PBE0-D3(BJ) run on the gas-phase reaction Ti(SiMe3)Cl3 → TiCl3 + SiMe3 finished: Ti-Si distance to the leaving ligand in the reactant = 2.562 Å, total Wiberg-Mayer bond order to the leaving ligand = 0.83, relaxed force constant of the bond that breaks = 115 N/m, Bader charge on the leaving ligand in the reactant = 0.09 e, electronic dissociation energy to unrelaxed fragments = 186 kJ/mol